According to BLYP, BaSrTi2O6 (Fm-3m) (-3% uniaxial strain along [111]) has an orientationally averaged effective hole mass (harmonic average) of 1.179 mₑ.
According to DFT-PBE, tetragonal SrCaHfIrO6 (I-4, no. 82) has a magnetic moment of 0.07 μ_B/atom.
At the DFT-PBEsol level, a sheet of NbOS (-1.2% biaxial strain in its plane) shows a mean nearest-neighbor separation of 2.195 angstrom, a vertical distance between the top and bottom atoms of 2.732 angstrom, a shortest Nb–X distance (X in the first shell) of 2.072 angstrom and a first-shell Nb bond distance (max.) of 2.072 angstrom.
According to LDA (VWN), fluorite-type terbium dihydride ((111)-plane biaxial strain: -1.5%) (remark: not the ground state) has a magnetic moment of 1.97 μ_B/atom.